At the GGA-PBEsol level, a (010)-oriented VZrSe₄ surface in Pc (film 12.6 angstroms in thickness) shows a net moment of 0.17 μB per atom. According to GGA-PBE, a (0001)-oriented dhcp Co surface in P6₃/mmc (film 13.9 angstroms in thickness) has a net moment of 1.60 μB per atom. According to GGA-PBE, a (001)-oriented MnSe surface in Fm3̄m (film 13.1 angstroms in thickness) (remark: not the ground state) has a net moment of 2.29 μB per atom. At the GGA-PBE level, CaEu in P-6m2 shows a net moment of 3.76 μB per atom. According to GGA-PBEsol, InIr₄Fe₃ in Pmmm has a net moment of 1.53 μB per atom. At the GGA-PBE level, a (101̄0)-oriented CoRh surface in R3̄m (film 6.1 angstroms in thickness) shows a net moment of 1.31 μB per atom. At the GGA-PBEsol level, Fe₂BaSe₃ in Pnma (remark: not the ground state) shows a net moment of 0.93 μB per atom. According to LDA, a (110)-oriented NiCoFe₂ surface in P4/mmm (film 4.0 angstroms in thickness) has a net moment of 1.97 μB per atom.